Simulation summary

Calculations on body-centered cubic tin (at 0.5 GPa) with WC+SOC yield an electronic density of states near the Fermi level (within about 0.4 eV) of 0.597 states/eV per atom. With BLYP, we obtain for tetragonal Lu$_{2}$FeGa$_{8}$ (P4/mmm) an E$_{f}$ of -0.29 eV/atom. Calculations on PbZnNCl (P3m1) (+3% biaxial strain in the (0001) plane) with rev-vdW-DF2 yield a directionally averaged hole effective mass (harmonic mean) of 1.233 m_0, an elastic strain energy of 9.219 meV atom⁻¹ and a mean in-plane normal stress in the tension-positive convention of 2.325 GPa. With LDA, we obtain for orthorhombic Hf$_{2}$AlTiC$_{4}$ (Pmmm) a largest Hf–ligand distance in the first coordination shell of 2.244 Å. Calculations on MoTi3Si2Ge2 (Pmm2) with PET-OMAD-S (machine-learned potential) yield a lowest optical phonon frequency at Γ (imaginary shown as negative) of 104.6 cm^-1. Calculations on cubic perovskite lead zirconate with GGA-PBEsol yield a VRH Poisson's ratio of 0.291, a v$_{L}$ (polycrystal) of 5.872 km/s, a polycrystalline transverse sound velocity of 3.187 km/s and a θ$_{D}$^el of 437.2 K. With r²SCAN, we obtain for SrZn2Ge2 (I4/mmm) (at 0.5 GPa) a ΔV/V of -0.753 %. Calculations on hcp ruthenium (P6$_{3}$/mmc) with r²SCAN yield an electronic density of states near the Fermi level (within about 0.2 eV) of 0.798 states/eV per atom, an average Fermi velocity of 6.642 10⁵ m/s and an energy relative to fcc of -117.0 meV atom⁻¹.